Calculated properties

| crystal | theory | remark | result |
|---|---|---|---|
| one Nb atom on free-standing monolayer 1H-MoTe2 with one Te vacancy in the upper face | RPBE on r²SCAN+rVV10 geometries | not checked against measurements; the top is a crossing of two electronic states; from below, a trap on the path costs more to leave; assumes that the spin changes freely; leaving the opening costs more | barrier to pass through the sheet from where it lands (from above) 3.86 eV; barrier to pass through the sheet from where it lands (from below) 0.24 eV |
| one Si atom on free-standing monolayer h-BN with a nearest-neighbour vacancy pair | RPBE-D3(0) on r²SCAN+rVV10 geometries | r2SCAN+rVV10 missed the one such barrier measured; a trap on the path costs more to leave; only between two bound sites, not for getting free; leaving the opening costs more; partly strain, at r2SCAN+rVV10's lattice constant | barrier to pass through the sheet from where it lands 0.31 eV |